Calculated properties

## CuPt (No. 123)
DFT (PBE) results
remark: doubtful
electronic DOS in a window of about ±0.4 eV centered on the Fermi energy: 0.822 states/eV per atom

## Pt$_{2}$Al$_{3}$ (No. 164), $\mathrm{O_{i}}^{0}$ center, 30-atom supercell at -0.8% (0001) epitaxial strain
DFT (PBE) results
electronic DOS in a window of about ±0.4 eV centered on the Fermi energy: 0.207 states/eV per atom

## Ti2C (Fd-3m)
revTPSS results
electronic DOS in a window of about ±0.4 eV centered on the Fermi energy: 0.523 states/eV per atom

## Ti2AlC MAX phase (P63/mmc)
AM05 results
electronic DOS in a window of about ±0.4 eV centered on the Fermi energy: 0.384 states/eV per atom

## NiAl$_{2}$ (No. 164)
DFT (PBEsol) results
electronic DOS in a window of about ±0.4 eV centered on the Fermi energy: 0.436 states/eV per atom

## VIr$_{3}$ (No. 139), neutral vanadium-on-Ir antisite defect (site 1 of 2), 32-atom host supercell
r2SCAN meta-GGA results
electronic DOS in a window of about ±0.4 eV centered on the Fermi energy: 0.737 states/eV per atom

## Ru4PdNi3Si4 (Pm), neutral Ru vacancy (site 1 of 4), 24-atom cell
r2SCAN meta-GGA results
electronic DOS in a window of about ±0.4 eV centered on the Fermi energy: 0.653 states/eV per atom

## Cu2OSe (P-4m2), H substituting for O, under -1.6% of biaxial strain in the (001) plane (on the ordered crystal's own axes), 12.5% H
vdW-DF-C09 results
electronic DOS in a window of about ±0.4 eV centered on the Fermi energy: 0.388 states/eV per atom

## TaWS$_{3}$Te (No. 156), $\mathrm{W_{S}}^{0}$ center (site 2 of 3), 24-atom host supercell
optB88-vdW results
electronic DOS in a window of about ±0.4 eV centered on the Fermi energy: 0.412 states/eV per atom

## In$_{2}$AlPSb$_{2}$ (No. 156), $\mathrm{V_{In}}^{0}$ center (next to 1 P and 3 Sb), 24-atom host supercell
DFT (PBE) results
electronic DOS in a window of about ±0.4 eV centered on the Fermi energy: 0.303 states/eV per atom

## Pd (Fm-3m)
LDA (VWN) results
remark: doubtful
electronic DOS in a window of about ±0.4 eV centered on the Fermi energy: 1.683 states/eV per atom

## Sn$_{2}$PbSiGe$_{4}$ (No. 6), $\mathrm{Bi_{Sn}}$ center (next to 4 Ge), 12.5% Bi substitution
DFT (PBEsol) results
electronic DOS in a window of about ±0.4 eV centered on the Fermi energy: 0.227 states/eV per atom

## Ti$_{2}$NbN$_{3}$ (No. 139), $\mathrm{Sn_{Nb}}$ center, 1 of 5 replaced
DFT (PBEsol) results
electronic DOS in a window of about ±0.4 eV centered on the Fermi energy: 0.436 states/eV per atom

## NbWSSe$_{3}$ (No. 25), $\mathrm{Ta_{Nb}}$ center (next to 4 S and 2 Se), 1 of 4 replaced
GFN1-xTB (tight binding) results
remark: doubtful: the cells may differ in a second way, such as a distortion that only some of them made, so their differences needn't come from the stated change
electronic DOS in a window of about ±0.4 eV centered on the Fermi energy: 0.515 states/eV per atom

## HfWS$_{2}$Se$_{2}$ (No. 156)
r2SCAN+rVV10 results
electronic DOS in a window of about ±0.4 eV centered on the Fermi energy: 0.152 states/eV per atom

## Sr2Pd2In (C2/c)
DFT (PBE) results
electronic DOS in a window of about ±0.4 eV centered on the Fermi energy: 0.475 states/eV per atom